Crystal & Space group & Case & Theory & True shear stress τ at γ = 1.4% [GPa] & True shear stress τ at γ = 3.5% [GPa] & True shear stress τ at γ = 7% [GPa] & True shear stress τ at γ = 10.5% [GPa] & True shear stress τ at γ = 14% [GPa] & True shear stress τ at γ = 17.5% [GPa] \\
\hline
CoSi & P2$_1$3 & B20 structure, in shear on (001) along [110], other stresses relaxed & DFT-PBEsol & 1.82 & 4.53 & 8.90 & 12.9 & 16.5 & 19.4 \\